Simulation summary

When Cl on C's site in 4H-SiC (P63mc) (4H polytype, hexagonal (h) C site, neutral, 1 unpaired electron) is calculated with HSE06 (remark: from a small supercell, whose images affect the defect strongly), the on-site force constant of Cl (softest direction) is 7.5 eV/Å², the on-site force constant of Cl (intermediate direction) is 11.4 eV/Å² and the on-site force constant of Cl (stiffest direction) is 12.6 eV/Å².